formula; symmetry; system; functional; remark; mean electron mass [electron masses]
CsRbAg2SSe; Pm, monoclinic; -; r2SCAN; -; 0.47
ScSiSe3; R-3, rhombohedral; -; r2SCAN; -; 0.90
PH4Br; P4/nmm; sheet, 2 layers; rVV10; -; 0.79
Li2SnO3; Cmc21, orthorhombic; -; PBEsol; -; 0.44
HfGeO4; P-421m, tetragonal; -; TASK; -; 0.75
NaAgGa2Se4; I-4, tetragonal; -; r2SCAN; -; 0.16
AlGa3Sb2As2; Amm2, orthorhombic; -; mBJ; -; 0.10
Cs6TeSO8F2; F-43m, cubic; -; vdW-DF3-opt1; -; 0.80
CaS2C2O6F6; R-3, rhombohedral; two-dimensional structure, number of layers: 2; r2SCAN+D3(BJ); -; 0.69
BaI4; P-1; -; r2SCAN+D3(BJ)-ATM; doubtful; 1.85
Cs3RbBr4F4; Amm2, orthorhombic; -; mBEEF; -; 1.82
AlGaNb2O8; P-1, triclinic; -; r2SCAN; -; 1.28
Pd5O8; F-43m; -; r2SCAN; -; 0.95
Hf3S2Se2Te2; C2; sheet, 2 layers; mBEEF; -; 0.38
PbTiO3; P21/m, monoclinic; -; r2SCAN; -; 0.86
InRhF6; C2/m, monoclinic; two-dimensional structure, number of layers: 3; HSE06+D3; -; 1.56
CdTaNbO6; Cm, monoclinic; -; PBEsol; doubtful; 1.62
Be2SnSiSb4; I-4; -; r2SCAN; doubtful: the gap is so narrow that the bands may be inverted; 0.25
Bi3SbO2S4; Cm, monoclinic; -; r2SCAN; -; 0.42
Sc2TaNbO8; Immm, orthorhombic; -; mBJ; -; 1.13
Tl2ZrBr6; R-3, rhombohedral; -; rVV10; -; 1.58
Ba3Hf2MnO9; P-3m1; -; rMS-RPBEl; doubtful; 1.03
Cu3VS2Te2; Cmm2, orthorhombic; -; r2SCAN; -; 1.42
Si2S3; R-3, rhombohedral; -; rev-vdW-DF2; -; 0.60